{"compound": "monoclinic La2CrO6", "space_group": "C2/c", "method": "Boltzmann equation in r2SCAN", "directionally averaged lattice thermal conductivity κL at room temperature from the r2SCAN phonon BTE [W/(m K)]": 2.00}
{"compound": "trigonal SnSeS", "space_group": "P-3m1", "system": "temperature: 300", "method": "Boltzmann equation in r2SCAN+rVV10", "directionally averaged lattice thermal conductivity κL at room temperature from the r2SCAN phonon BTE [W/(m K)]": 7.47, "worst-direction phonon thermal conductivity kph at room temperature (Boltzmann transport, r2SCAN) [W/(m K)]": 0.69, "κL,max/κL,min (r2SCAN+vdW, 300 K)": 15.8, "mode-averaged phonon linewidth normalized by frequency at room temperature in r2SCAN with van der Waals corrections [%]": 1.9, "r2SCAN BTE coherent share of κ_lat at room temperature [%]": 2}
{"compound": "hexagonal Dy3AgSiSe7", "space_group": "P63", "system": "temperature: 300", "method": "Boltzmann equation in r2SCAN+rVV10", "directionally averaged lattice thermal conductivity κL at room temperature from the r2SCAN phonon BTE [W/(m K)]": 1.12, "worst-direction phonon thermal conductivity kph at room temperature (Boltzmann transport, r2SCAN) [W/(m K)]": 0.90, "highest-to-lowest directional ratio of lattice thermal conductivity κl at room temperature obtained by solving the BTE with r2SCAN force constants": 1.75, "mode-averaged phonon linewidth normalized by frequency at room temperature in r2SCAN with van der Waals corrections [%]": 2.0, "off-diagonal share of the phonon thermal conductivity at room temperature (r2SCAN including dispersion interactions) [%]": 18}
{"compound": "rhombohedral CsNa2Ag3Sb2", "space_group": "R-3m", "system": "temperature: 300", "method": "Boltzmann equation in r2SCAN+rVV10", "directionally averaged lattice thermal conductivity κL at room temperature from the r2SCAN phonon BTE [W/(m K)]": 0.71}
{"compound": "orthorhombic TiMoS5", "space_group": "Pmn21", "system": "temperature: 300", "method": "Boltzmann equation in r2SCAN+rVV10", "directionally averaged lattice thermal conductivity κL at room temperature from the r2SCAN phonon BTE [W/(m K)]": 9.90, "worst-direction phonon thermal conductivity kph at room temperature (Boltzmann transport, r2SCAN) [W/(m K)]": 0.54, "highest-to-lowest directional ratio of lattice thermal conductivity κl at room temperature obtained by solving the BTE with r2SCAN force constants": 28.59, "mean ratio of phonon line width to phonon frequency at room temperature (DFT-BTE, r2SCAN) [%]": 3.3, "r2SCAN BTE coherent share of κ_lat at room temperature [%]": 2}
{"compound": "monoclinic NbS2Cl2", "space_group": "Cc", "system": "temperature: 300", "method": "Boltzmann equation in r2SCAN+rVV10", "directionally averaged lattice thermal conductivity κL at room temperature from the r2SCAN phonon BTE [W/(m K)]": 5.69, "worst-direction phonon thermal conductivity kph at room temperature (Boltzmann transport, r2SCAN) [W/(m K)]": 0.82, "κL,max/κL,min (r2SCAN+vdW, 300 K)": 11.2, "mode-averaged phonon linewidth normalized by frequency at room temperature in r2SCAN with van der Waals corrections [%]": 1.1, "r2SCAN BTE coherent share of κ_lat at room temperature [%]": 3}
{"compound": "tetragonal Na4UO5", "space_group": "I4/m", "system": "temperature: 300", "method": "Boltzmann equation in r2SCAN", "directionally averaged lattice thermal conductivity κL at room temperature from the r2SCAN phonon BTE [W/(m K)]": 5.52, "lattice thermal conductivity along the least conductive direction at room temperature (r2SCAN) [W/(m K)]": 4.95, "ratio of the largest to the smallest principal lattice thermal conductivity at room temperature calculated with r2SCAN": 1.3, "r2SCAN average phonon linewidth-to-frequency ratio at room temperature [%]": 3.2, "r2SCAN BTE coherent share of κ_lat at room temperature [%]": 6}
{"compound": "orthorhombic PbTm2Se4", "space_group": "Pnma", "system": "temperature: 300", "method": "Boltzmann equation in r2SCAN+rVV10", "directionally averaged lattice thermal conductivity κL at room temperature from the r2SCAN phonon BTE [W/(m K)]": 0.67, "worst-direction phonon thermal conductivity kph at room temperature (Boltzmann transport, r2SCAN) [W/(m K)]": 0.50, "highest-to-lowest directional ratio of lattice thermal conductivity κl at room temperature obtained by solving the BTE with r2SCAN force constants": 2.01, "mode-averaged phonon linewidth normalized by frequency at room temperature in r2SCAN with van der Waals corrections [%]": 4.1, "off-diagonal share of the phonon thermal conductivity at room temperature (r2SCAN including dispersion interactions) [%]": 28}
{"compound": "LaThN2Br", "space_group": "P3m1", "system": "temperature: 300", "method": "Boltzmann equation in r2SCAN+rVV10", "directionally averaged lattice thermal conductivity κL at room temperature from the r2SCAN phonon BTE [W/(m K)]": 8.78}
{"compound": "orthorhombic Be2ThSe4", "space_group": "Cccm", "system": "temperature: 300, grain: 50", "method": "Boltzmann equation in r2SCAN", "directionally averaged lattice thermal conductivity κL at room temperature from the r2SCAN phonon BTE [W/(m K)]": 4.43, "lattice contribution to the thermal conductivity κ_lat (300 K, 50 nm grains, r2SCAN) [W/(m K)]": 2.3}
{"compound": "Li2PtO2", "space_group": "Immm", "system": "temperature: 300, grain: 20", "method": "Boltzmann equation in r2SCAN", "directionally averaged lattice thermal conductivity κL at room temperature from the r2SCAN phonon BTE [W/(m K)]": 14.12, "r2SCAN-BTE mean phonon thermal conductivity κph at room temperature with 20 nm grains [W/(m K)]": 5.71}
{"compound": "rhombohedral SrUO4", "system": "temperature: 300", "method": "Boltzmann equation in r2SCAN", "directionally averaged lattice thermal conductivity κL at room temperature from the r2SCAN phonon BTE [W/(m K)]": 8.38, "lattice thermal conductivity along the least conductive direction at room temperature (r2SCAN) [W/(m K)]": 8.27, "ratio of the largest to the smallest principal lattice thermal conductivity at room temperature calculated with r2SCAN": 1.0, "r2SCAN average phonon linewidth-to-frequency ratio at room temperature [%]": 1.9, "r2SCAN BTE coherent share of κ_lat at room temperature [%]": 3}
{"compound": "K2GaSb2", "space_group": "Pnma", "system": "temperature: 300", "method": "Boltzmann equation in r2SCAN+rVV10", "directionally averaged lattice thermal conductivity κL at room temperature from the r2SCAN phonon BTE [W/(m K)]": 0.45, "worst-direction phonon thermal conductivity kph at room temperature (Boltzmann transport, r2SCAN) [W/(m K)]": 0.42, "highest-to-lowest directional ratio of lattice thermal conductivity κl at room temperature obtained by solving the BTE with r2SCAN force constants": 1.13, "mode-averaged phonon linewidth normalized by frequency at room temperature in r2SCAN with van der Waals corrections [%]": 3.3, "off-diagonal share of the phonon thermal conductivity at room temperature (r2SCAN including dispersion interactions) [%]": 22}
{"compound": "TlGaBr2F2", "space_group": "P4/mmm", "system": "temperature: 300", "method": "Boltzmann equation in r2SCAN", "directionally averaged lattice thermal conductivity κL at room temperature from the r2SCAN phonon BTE [W/(m K)]": 1.55}
{"compound": "monoclinic FrUTaO6", "space_group": "P21", "system": "temperature: 300", "method": "Boltzmann equation in r2SCAN", "directionally averaged lattice thermal conductivity κL at room temperature from the r2SCAN phonon BTE [W/(m K)]": 1.45, "worst-direction phonon thermal conductivity kph at room temperature (Boltzmann transport, r2SCAN) [W/(m K)]": 1.41, "highest-to-lowest directional ratio of lattice thermal conductivity κl at room temperature obtained by solving the BTE with r2SCAN force constants": 1.06, "mean ratio of phonon line width to phonon frequency at room temperature (DFT-BTE, r2SCAN) [%]": 4.0, "r2SCAN BTE coherent share of κ_lat at room temperature [%]": 42}
{"compound": "post-perovskite NaZnF3", "space_group": "Cmcm", "system": "temperature: 300", "method": "Boltzmann equation in r2SCAN", "directionally averaged lattice thermal conductivity κL at room temperature from the r2SCAN phonon BTE [W/(m K)]": 2.80}
{"compound": "trigonal HfZrN2Se", "space_group": "P-3m1", "system": "temperature: 300", "method": "Boltzmann equation in r2SCAN", "directionally averaged lattice thermal conductivity κL at room temperature from the r2SCAN phonon BTE [W/(m K)]": 14.06, "lattice thermal conductivity along the least conductive direction at room temperature (r2SCAN) [W/(m K)]": 5.69, "ratio of the largest to the smallest principal lattice thermal conductivity at room temperature calculated with r2SCAN": 3.2, "r2SCAN average phonon linewidth-to-frequency ratio at room temperature [%]": 0.7, "r2SCAN BTE coherent share of κ_lat at room temperature [%]": 1}
{"compound": "O1-NiO2", "space_group": "P-3m1", "system": "temperature: 300", "method": "Boltzmann equation in r2SCAN+U+rVV10", "directionally averaged lattice thermal conductivity κL at room temperature from the r2SCAN phonon BTE [W/(m K)]": 278.57}
{"compound": "orthorhombic K2Hg3Se4", "space_group": "Pbcn", "system": "temperature: 300", "method": "Boltzmann equation in r2SCAN+rVV10", "directionally averaged lattice thermal conductivity κL at room temperature from the r2SCAN phonon BTE [W/(m K)]": 0.37, "worst-direction phonon thermal conductivity kph at room temperature (Boltzmann transport, r2SCAN) [W/(m K)]": 0.27, "highest-to-lowest directional ratio of lattice thermal conductivity κl at room temperature obtained by solving the BTE with r2SCAN force constants": 1.75, "mode-averaged phonon linewidth normalized by frequency at room temperature in r2SCAN with van der Waals corrections [%]": 7.3, "off-diagonal share of the phonon thermal conductivity at room temperature (r2SCAN including dispersion interactions) [%]": 45}
{"compound": "monoclinic V2O5", "space_group": "C2/m", "system": "temperature: 300", "method": "Boltzmann equation in r2SCAN+rVV10", "directionally averaged lattice thermal conductivity κL at room temperature from the r2SCAN phonon BTE [W/(m K)]": 4.35, "lab value": "V2O5 (Pmmn): thermal conductivity 4.4 W/(m K) (298 K)"}
{"compound": "trigonal PbAs2O6", "space_group": "P-31m", "system": "temperature: 300", "method": "Boltzmann equation in r2SCAN", "directionally averaged lattice thermal conductivity κL at room temperature from the r2SCAN phonon BTE [W/(m K)]": 7.99}
{"compound": "trigonal AlSiSe3", "space_group": "P-31m", "system": "temperature: 300", "method": "Boltzmann equation in r2SCAN+D4", "directionally averaged lattice thermal conductivity κL at room temperature from the r2SCAN phonon BTE [W/(m K)]": 7.71, "worst-direction phonon thermal conductivity kph at room temperature (Boltzmann transport, r2SCAN) [W/(m K)]": 1.35, "r2SCAN BTE coherent share of κ_lat at room temperature [%]": 3}
{"compound": "hexagonal KZnAs", "space_group": "P-6m2", "system": "temperature: 300, grain: 50", "method": "Boltzmann equation in r2SCAN", "directionally averaged lattice thermal conductivity κL at room temperature from the r2SCAN phonon BTE [W/(m K)]": 4.04, "worst-direction phonon thermal conductivity kph at room temperature (Boltzmann transport, r2SCAN) [W/(m K)]": 1.49, "highest-to-lowest directional ratio of lattice thermal conductivity κl at room temperature obtained by solving the BTE with r2SCAN force constants": 3.58, "mean ratio of phonon line width to phonon frequency at room temperature (DFT-BTE, r2SCAN) [%]": 2.0, "r2SCAN BTE coherent share of κ_lat at room temperature [%]": 1, "lattice contribution to the thermal conductivity κ_lat (300 K, 50 nm grains, r2SCAN) [W/(m K)]": 2.5}
{"compound": "trigonal SmThN2Cl", "space_group": "P3m1", "system": "temperature: 300", "method": "Boltzmann equation in r2SCAN", "directionally averaged lattice thermal conductivity κL at room temperature from the r2SCAN phonon BTE [W/(m K)]": 7.26, "lattice thermal conductivity along the least conductive direction at room temperature (r2SCAN) [W/(m K)]": 1.79, "ratio of the largest to the smallest principal lattice thermal conductivity at room temperature calculated with r2SCAN": 5.6, "r2SCAN average phonon linewidth-to-frequency ratio at room temperature [%]": 1.3, "r2SCAN BTE coherent share of κ_lat at room temperature [%]": 1}
{"compound": "AgIn2S3Cl", "space_group": "Imm2", "system": "temperature: 300", "method": "Boltzmann equation in r2SCAN", "directionally averaged lattice thermal conductivity κL at room temperature from the r2SCAN phonon BTE [W/(m K)]": 0.73}
{"compound": "orthorhombic K2Na3TlO4", "space_group": "Pmc21", "system": "temperature: 300", "method": "Boltzmann equation in r2SCAN", "directionally averaged lattice thermal conductivity κL at room temperature from the r2SCAN phonon BTE [W/(m K)]": 1.06, "worst-direction phonon thermal conductivity kph at room temperature (Boltzmann transport, r2SCAN) [W/(m K)]": 0.87, "highest-to-lowest directional ratio of lattice thermal conductivity κl at room temperature obtained by solving the BTE with r2SCAN force constants": 1.44, "r2SCAN average phonon linewidth-to-frequency ratio at room temperature [%]": 4.9, "wave-like tunneling fraction of the lattice thermal conductivity at room temperature calculated with r2SCAN [%]": 39}
{"compound": "orthorhombic BaIn2Te4", "space_group": "Cccm", "system": "temperature: 300, grain: 50", "method": "Boltzmann equation in r2SCAN", "directionally averaged lattice thermal conductivity κL at room temperature from the r2SCAN phonon BTE [W/(m K)]": 1.25, "lattice contribution to the thermal conductivity κ_lat (300 K, 50 nm grains, r2SCAN) [W/(m K)]": 0.80}
{"compound": "orthorhombic Ca2Yb2Sb2Te", "space_group": "P212121", "system": "temperature: 300", "method": "Boltzmann equation in r2SCAN+rVV10", "directionally averaged lattice thermal conductivity κL at room temperature from the r2SCAN phonon BTE [W/(m K)]": 1.30, "worst-direction phonon thermal conductivity kph at room temperature (Boltzmann transport, r2SCAN) [W/(m K)]": 1.30, "highest-to-lowest directional ratio of lattice thermal conductivity κl at room temperature obtained by solving the BTE with r2SCAN force constants": 1.01, "mode-averaged phonon linewidth normalized by frequency at room temperature in r2SCAN with van der Waals corrections [%]": 1.7}
{"compound": "marcasite-type FeP2", "space_group": "Pnnm", "method": "Boltzmann equation in r2SCAN", "directionally averaged lattice thermal conductivity κL at room temperature from the r2SCAN phonon BTE [W/(m K)]": 79.32}
{"compound": "trigonal MgGa2As2S4", "space_group": "P-3m1", "system": "temperature: 300", "method": "Boltzmann equation in r2SCAN+rVV10", "directionally averaged lattice thermal conductivity κL at room temperature from the r2SCAN phonon BTE [W/(m K)]": 19.79, "worst-direction phonon thermal conductivity kph at room temperature (Boltzmann transport, r2SCAN) [W/(m K)]": 0.85, "κL,max/κL,min (r2SCAN+vdW, 300 K)": 34.5, "mode-averaged phonon linewidth normalized by frequency at room temperature in r2SCAN with van der Waals corrections [%]": 0.8, "r2SCAN BTE coherent share of κ_lat at room temperature [%]": 1}
{"compound": "monoclinic Rb2Ge2Se5", "space_group": "C2/c", "system": "temperature: 300", "method": "Boltzmann equation in r2SCAN+rVV10", "directionally averaged lattice thermal conductivity κL at room temperature from the r2SCAN phonon BTE [W/(m K)]": 0.26, "worst-direction phonon thermal conductivity kph at room temperature (Boltzmann transport, r2SCAN) [W/(m K)]": 0.21, "highest-to-lowest directional ratio of lattice thermal conductivity κl at room temperature obtained by solving the BTE with r2SCAN force constants": 1.51, "mode-averaged phonon linewidth normalized by frequency at room temperature in r2SCAN with van der Waals corrections [%]": 5.1, "off-diagonal share of the phonon thermal conductivity at room temperature (r2SCAN including dispersion interactions) [%]": 57}
{"compound": "rhombohedral LaZnPO", "space_group": "R-3m", "system": "temperature: 300, grain: 20", "method": "Boltzmann equation in r2SCAN", "directionally averaged lattice thermal conductivity κL at room temperature from the r2SCAN phonon BTE [W/(m K)]": 8.68, "worst-direction phonon thermal conductivity kph at room temperature (Boltzmann transport, r2SCAN) [W/(m K)]": 5.72, "highest-to-lowest directional ratio of lattice thermal conductivity κl at room temperature obtained by solving the BTE with r2SCAN force constants": 1.78, "mean ratio of phonon line width to phonon frequency at room temperature (DFT-BTE, r2SCAN) [%]": 2.2, "r2SCAN BTE coherent share of κ_lat at room temperature [%]": 2, "lattice contribution to the thermal conductivity κ_lat (300 K, 20 nm grains, r2SCAN) [W/(m K)]": 2.7}